Simulation summary

Task: estimate the DFT (PBEsol) result for MgLa₂N (P6₃/mmc) (lattice fixed to that of MgSc₂N) (remark: doubtful).
Answer: density of states within about 0.2 eV of the Fermi energy 0.989 states/eV per atom

Q: What does rev-vdW-DF2 give for HfTa₂Pt₂S₁₀ (C2/m) ((001) biaxial strain, ε = +3%)?
A: The density of states within about 0.4 eV of the Fermi energy is 0.315 states/eV per atom, the strain energy per atom is 8.852 meV per atom and the mean in-plane normal stress in the tension-positive convention is 2.326 GPa.

Task: estimate the PET-OMat-S (machine-learned potential) result for Hg₂Ge₂PAs₃ (C2) ((001) biaxial strain, ε = +0.5%).
Answer: strain energy per atom 0.448 meV per atom and mean in-plane normal stress in the tension-positive convention 0.531 GPa

Task: estimate the PET-OMat-S (machine-learned potential) result for LaSm₃N₄ (Pm3̄m) ([110] axis strained uniaxially by -2.4%).
Answer: strain energy per atom 6.891 meV per atom and uniaxial stress (+ tensile, − compressive) -5.516 GPa